4H-SiC (P63mc), palladium incorporated on the silicon sublattice, 4H polytype, charge +1, spin 1/2, on the hexagonal site of Si, about C3v symmetry, nucleus: C with 3 Si at 1.86 Å and 1 Pd at 2.09 Å, with the most spin | r2SCAN on HSE06 geometries (remark: in a test radical the isotropic part was over 25% off the all-electron value) | isotropic ¹³C hyperfine coupling constant 70.9 MHz | anisotropic ¹³C HFC A_aniso (A∥ = A_iso + 2A_aniso) 33.1 MHz